Simulation summary

compound	case	theory	remark	result
the third transition state in the aqueous cleavage of the Si-H bond of SiH(NH2)2-H (a cluster model of hydrogen-rich nitride or polysilazane) by F⁻	3 further explicit waters, etchant at 1 mol/L, associative path; at this point: Si-H breaks	ωB97M-V/SMD//B3LYP-D4	-	bond order (Wiberg) of the Si–H linkage to the departing fragment 0.27; IAO-derived charge of the silicon center 1.50 e; IAO charge on the leaving H -0.54 e
the first transition state in the aqueous oxidation of the Si-H bond of Si(OSiH3)3-H (a cluster model of silicon's native oxide) by H2SO5	3 further explicit waters, etchant at 1 mol/L, its parts already together, multistep oxidation; at this point: Si-O forms and 2 H transfers	ωB97M-V/SMD//B3LYP-D4	a structure keeps a stray imaginary mode	bond order (Wiberg) of the Si–H linkage to the departing fragment 0.85; IAO-derived charge of the silicon center 1.64 e; IAO charge on the leaving H -0.18 e; bond order (Wiberg) of the nascent Si–O bond 0.22
transition state in the aqueous cleavage of the Si-H bond of SiH3-H by acid hydrolysis with H3O⁺	3 further explicit waters, etchant at 1 mol/L, direct path with no adduct; at this point: Si-O forms, Si-H breaks and 3 H transfers	ωB97M-V/SMD//B3LYP-D4	-	bond order (Wiberg) of the Si–H linkage to the departing fragment 0.41; IAO-derived charge of the silicon center 0.80 e; IAO charge on the leaving H -0.19 e; bond order (Wiberg) of the nascent Si–O bond 0.35
third transition state in the aqueous oxidation of the Si-H bond of SiH2(NH2)-H (a cluster model of hydrogen-rich nitride or polysilazane) by HO2⁻	3 further explicit waters, etchant at 1 mol/L, multistep oxidation; at this point: Si-O forms	ωB97M-V/SMD//B3LYP-D4	-	bond order (Wiberg) of the Si–H linkage to the departing fragment 0.84; IAO-derived charge of the silicon center 0.97 e; IAO charge on the leaving H -0.26 e; bond order (Wiberg) of the nascent Si–O bond 0.15